Computed values

| Crystal | Symmetry | System | Method | Remark | Result |
|---|---|---|---|---|---|
| post-perovskite sodium trifluorozincate | Cmcm, #63 | neutral hydrogen interstitial defect (Hᵢ), calculated in a cell of 30 atoms | r2SCAN meta-GGA | doubtful | total spin magnetic moment of the cell 0.259 μB; maximum atom-resolved spin moment 0.059 μB |
| ZrCl₂I₂ | P2/c, #13 | neutral copper interstitial defect (Cuᵢ), calculated in a cell of 30 atoms | N12 | doubtful: a missing or small moment may come from starting with too little spin, or none | total spin magnetic moment of the cell 0.000 μB; maximum atom-resolved spin moment 0.000 μB |
| Ca2IrRhO6 | C2/m | - | DFT (PBEsol) | - | average volume per atom 11 Å³ per atom |
| zinc cadmium tin oxide (ZnCdSn₂O₆) | R32, #155 | - | MN15-L | - | calculated band-gap energy 2.0 eV |
| K4ZnSb2 | R-3m | - | HSE06 hybrid DFT | - | calculated band-gap energy 1.4 eV |
| tantalum tungsten molybdenum phosphide (TaW₂MoP₄) | P6̄m2, #187 | (112̄0)-oriented surface, thickness t = 4.8 Å | HSE06 hybrid DFT | - | work function 4.6 eV |
| Ag₃PSe₄ | Pmn2₁, #31 | tellurium substituting for phosphorus (Te_P), 1 of 4 replaced | r2SCAN meta-GGA | - | average bond length at the dopant site (4 nearest neighbors) 2.644 Å; ΔV_atom/V_atom 1.698 % |
| MgCd₃SeTe₃ | P3m1, #156 | (112̄0)-oriented surface, thickness t = 6.8 Å | DFT (PBEsol) | - | calculated band-gap energy 1.9 eV |
| Mg-Y-Zn compound MgYZn₄ | P6/mmm, #191 | neutral vacancy on the yttrium sublattice (V_Y), calculated in a cell of 36 atoms | r2SCAN meta-GGA | - | mean outward displacement of first-shell atoms from the defect site -0.060 Å; maximum host-atom displacement 0.089 Å |
| Sc-Ir-Ga compound Sc₅Ir₄Ga | P4/mmm, #123 | (110)-oriented surface, thickness t = 6.8 Å | DFT-LDA | - | calculated band-gap energy 0.0 eV |
| strontium ruthenium cobalt oxide (Sr₂RuCoO₆) | C2/m, #12 | neutral vacancy on the cobalt sublattice (V_Co), 40-atom cell, μi = μi(pure element) | r2SCAN+rVV10 | doubtful: it includes the strain energy of another functional's geometry | ΔEf 4.7 eV |
| rock-salt stannous selenide | Fm3̄m, #225 | arsenic substituting for selenium (As_Se), 1 of 16 replaced | TM | doubtful: it includes the strain energy of another functional's geometry | substitution energy 0.8 eV |
| KBa₂SbO | C2/m, #12 | - | DFT (PBEsol) | doubtful: the gap is so narrow that the bands may be inverted | hole effective mass (harmonic mean over directions) 0.144 m₀ |
| Pt-Au-Sn compound PtAu₂Sn₃ | R3̄c, #167 | - | r2SCAN+SOC | - | electronic density of states near the Fermi level (within about 0.4 eV) 0.353 states/eV per atom |
| Nb-Pd compound Nb₃Pd | - | (010)-oriented film, roughly 9 Å in thickness, a {110} face of the cubic parent, outermost niobium substituted with chromium | r2SCAN meta-GGA | doubtful: the run may have ended in a false, metastable or unconverged electronic or spin state | electronic density of states near the Fermi level (within about 0.2 eV) 0.879 states/eV per atom; electron spin polarization in an energy window around EF 29.54 %; maximum atom-resolved spin moment 3.828 μB |
| Mg-Ti-Rh compound Mg₃TiRh₄ | R3̄m, #166 | neutral rhodium-on-titanium antisite defect (Rh_Ti), 32-atom cell, μi = μi(pure element) | TM | doubtful: it includes the strain energy of another functional's geometry | ΔEf 3.0 eV |